| crystal | symmetry | theory | remark | result | expt. |
|---|---|---|---|---|---|
| orthorhombic PHF2 | No. 19 | r2SCAN+D4 | - | E_latt 42.4 kJ/mol | - |
| monoclinic BaSrF4 | No. 11 | DFT (r2SCAN) | - | E_f -4.17 eV/atom | - |
| orthorhombic IrZnGe | No. 62 | DFT (r2SCAN) | - | cell volume per atom 14.7 A^3/atom | - |
| monoclinic Cs2NaAs7 | No. 4 | hybrid DFT (HSE06) | - | theoretical E_g^dir 2.04 eV | - |
| cubic Rb2AgFeCl6 | No. 225 | r2SCAN+U | - | E_f -1.50 eV/atom | - |
| cubic perovskite RbMgF3 | No. 221 | DFT (r2SCAN) | - | mass density 4.14 g/cm3; E_hull (compound itself excluded from the hull) -17 meV per atom; E_coh 4.56 eV/atom | - |
| tetragonal CoGeSe3 | No. 132 | DFT (r2SCAN) | - | mass density 4.88 g/cm3; E_hull (compound itself excluded from the hull) 23 meV per atom; E_coh 3.54 eV/atom | - |
| rock-salt LaTe | - | DFT (r2SCAN) | - | mass density 6.46 g/cm3; E_coh 4.94 eV/atom; density of states at the Fermi energy 0.71 per eV per atom | density = 6.68 g/cm³ (cubic, theoretical density) |
| trigonal Sc2Pt5In4 | No. 156 | PBEsol, Reuss's bound at 300 K | - | bulk modulus in the Reuss approximation at 300 K calculated with the PBEsol functional 132 GPa | - |
| NaAlF4 | Cmcm | DD-r2SCANH | - | theoretical band gap 13.67 eV | - |
| CeRhZn | Pnma | DFT (r2SCAN) | the magnetic order is undecided | largest atomic magnetic moment 0.71 μB; magnetic polarization J 0.16 T; modulus of the electron spin polarization P(E_F) 57 %; energetic preference for ferromagnetism over the lowest-lying alternative ordering 2 meV per magnetic atom | - |
| rhombohedral Cs3LaCl6 | No. 167 | hybrid DFT (HSE06) | - | net spin moment 0.00 μ_B/atom | - |